DFT results

HSEsol predicts that Cu3TaTe2S2 (space group Cmm2) has an energy of formation of -0.56 eV/atom. HSE06+D3 predicts that MoTeSe (space group P-3m1, no. 164) has a net moment of 0.00 μB/atom.